amorphous In12Ge11Te77 by r²SCAN+rVV10 (remark: a learned potential made the glass; this method failed its lab check; its conductivities tend to be low) → 100 K thermal conductivity by the Allen-Feldman (AF) method 0.128 W/(m K), 150 K thermal conductivity by the Allen-Feldman (AF) method 0.132 W/(m K), 200 K thermal conductivity by the Allen-Feldman (AF) method 0.134 W/(m K), 250 K thermal conductivity by the Allen-Feldman (AF) method 0.134 W/(m K), 400 K thermal conductivity by the Allen-Feldman (AF) method 0.135 W/(m K), 500 K thermal conductivity by the Allen-Feldman (AF) method 0.136 W/(m K)
amorphous B68Na17P15 oxide by r²SCAN+rVV10 (remark: a learned potential made the glass; this method failed its lab check; its conductivities tend to be low) → 100 K thermal conductivity by the Allen-Feldman (AF) method 0.325 W/(m K), 150 K thermal conductivity by the Allen-Feldman (AF) method 0.441 W/(m K), 200 K thermal conductivity by the Allen-Feldman (AF) method 0.535 W/(m K), 250 K thermal conductivity by the Allen-Feldman (AF) method 0.612 W/(m K), 400 K thermal conductivity by the Allen-Feldman (AF) method 0.778 W/(m K), 500 K thermal conductivity by the Allen-Feldman (AF) method 0.851 W/(m K)
amorphous (In2O3)0.818(ZnO)0.182 by r²SCAN+rVV10 (remark: a learned potential made the glass; this method failed its lab check; its conductivities tend to be low) → 100 K thermal conductivity by the Allen-Feldman (AF) method 0.450 W/(m K), 150 K thermal conductivity by the Allen-Feldman (AF) method 0.585 W/(m K), 200 K thermal conductivity by the Allen-Feldman (AF) method 0.677 W/(m K), 250 K thermal conductivity by the Allen-Feldman (AF) method 0.740 W/(m K), 400 K thermal conductivity by the Allen-Feldman (AF) method 0.833 W/(m K), 500 K thermal conductivity by the Allen-Feldman (AF) method 0.860 W/(m K)
amorphous (ZrO2)0.663(La2O3)0.143(HfO2)0.194 by r²SCAN+rVV10 (remark: a learned potential made the glass; this method failed its lab check; its conductivities tend to be low) → 100 K thermal conductivity by the Allen-Feldman (AF) method 0.439 W/(m K), 150 K thermal conductivity by the Allen-Feldman (AF) method 0.605 W/(m K), 200 K thermal conductivity by the Allen-Feldman (AF) method 0.722 W/(m K), 250 K thermal conductivity by the Allen-Feldman (AF) method 0.803 W/(m K), 400 K thermal conductivity by the Allen-Feldman (AF) method 0.927 W/(m K), 500 K thermal conductivity by the Allen-Feldman (AF) method 0.963 W/(m K)
amorphous (SnO2)0.788(In2O3)0.212 by r²SCAN+rVV10 (remark: a learned potential made the glass; this method failed its lab check; its conductivities tend to be low) → 100 K thermal conductivity by the Allen-Feldman (AF) method 0.437 W/(m K), 150 K thermal conductivity by the Allen-Feldman (AF) method 0.581 W/(m K), 200 K thermal conductivity by the Allen-Feldman (AF) method 0.682 W/(m K), 250 K thermal conductivity by the Allen-Feldman (AF) method 0.753 W/(m K), 400 K thermal conductivity by the Allen-Feldman (AF) method 0.864 W/(m K), 500 K thermal conductivity by the Allen-Feldman (AF) method 0.898 W/(m K)
amorphous Si0.55La0.26Zr0.19O1.034N0.557 by r²SCAN+rVV10 (remark: a learned potential made the glass; this method failed its lab check; its conductivities tend to be low) → 100 K thermal conductivity by the Allen-Feldman (AF) method 0.357 W/(m K), 150 K thermal conductivity by the Allen-Feldman (AF) method 0.491 W/(m K), 200 K thermal conductivity by the Allen-Feldman (AF) method 0.588 W/(m K), 250 K thermal conductivity by the Allen-Feldman (AF) method 0.658 W/(m K), 400 K thermal conductivity by the Allen-Feldman (AF) method 0.782 W/(m K), 500 K thermal conductivity by the Allen-Feldman (AF) method 0.825 W/(m K)
amorphous (Ta2O5)0.695(TiO2)0.305 by r²SCAN+rVV10 (remark: a learned potential made the glass; this method failed its lab check; its conductivities tend to be low) → 100 K thermal conductivity by the Allen-Feldman (AF) method 0.360 W/(m K), 150 K thermal conductivity by the Allen-Feldman (AF) method 0.486 W/(m K), 200 K thermal conductivity by the Allen-Feldman (AF) method 0.577 W/(m K), 250 K thermal conductivity by the Allen-Feldman (AF) method 0.644 W/(m K), 400 K thermal conductivity by the Allen-Feldman (AF) method 0.760 W/(m K), 500 K thermal conductivity by the Allen-Feldman (AF) method 0.799 W/(m K)
amorphous (SiO2)0.5(BaO)0.33(TiO2)0.17 by r²SCAN+rVV10 (remark: a learned potential made the glass; this method failed its lab check; its conductivities tend to be low) → 100 K thermal conductivity by the Allen-Feldman (AF) method 0.329 W/(m K), 150 K thermal conductivity by the Allen-Feldman (AF) method 0.423 W/(m K), 200 K thermal conductivity by the Allen-Feldman (AF) method 0.487 W/(m K), 250 K thermal conductivity by the Allen-Feldman (AF) method 0.533 W/(m K), 400 K thermal conductivity by the Allen-Feldman (AF) method 0.615 W/(m K), 500 K thermal conductivity by the Allen-Feldman (AF) method 0.645 W/(m K)